Calculations on a free-standing (112) slab of tetragonal (P42/nmc) Hf0.5Zr0.5O2 with 8 cation layers (indexed with a = 3.6 Å, b = 3.6 Å, c = 5.2 Å, alternating Hf/Zr layers, coverage of 2 H2O per 37 Å² surface cell on each side) with r2SCAN+rVV10 (remark: not checked against measurements; it may have no barrier to the lower form; sensitive to the arrangement of H; only metastable) yield a mean cation–O bond length for 3-coordinate O on the higher-vacuum-level side of 2.09 Å, a mean QTAIM charge of O coordinated by 3 cations at the surface with the higher vacuum level of -1.31 e, a mean d(cation–OH) for OH bonded to 1 cation on the face with higher E_vac of 1.99 Å, an average Bader charge q(OH) at sites with 1 nearest-neighbour cation on the face of higher vacuum level of -0.67 e, a mean d(cation–OH) for OH bonded to 2 cations on the face with higher E_vac of 2.26 Å and a mean Bader charge on OH coordinated to 2 cations on the higher-vacuum-level side of -0.70 e.